crystal  space group  case  theory  result
YPtGa3  Pnma  neutral missing Y atom  DFT-r2SCAN  change in net magnetic moment per vacancy 0.00 μB
ScCo2Ga3  P6/mmm  -  DFT-PBEsol  net spin moment 0.00 μB per atom
Sc3MgCd4  I4/mmm  -  DFT-r2SCAN  surface energy γ of the lowest-energy face in its most stable termination 0.98 J/m2; electron work function for the energetically most favorable surface orientation and termination 3.99 eV
Ti5N2  C2/c  Zr at infinite dilution  DFT-r2SCAN  enthalpy of dissolution per Zr atom 0.19 eV; solution energy of Zr at the solubility limit 0.24 eV; V(cell with one Zr solute) − V(pristine cell) 5.2 Å³
Tl2Ba3O6  I4/mmm  -  r2SCAN+rVV10  crystallographic density Dx 7.61 g/cm^3; energy above the lowest-energy combination of other phases 2 meV/atom; cohesive energy per atom 4.60 eV atom⁻¹
HgPt2S3  P-3m1  -  DFT-r2SCAN  atomic volume 19.4 A^3/atom
manganese tetraboride (MnB4)  Pnnm  (101) slab  DFT-r2SCAN  surface energy σ 2.06 J/m2
MnPt6Cu(111) slab  Fm-3m  -  RPBE  RPBE adsorption energy of C 1.89 eV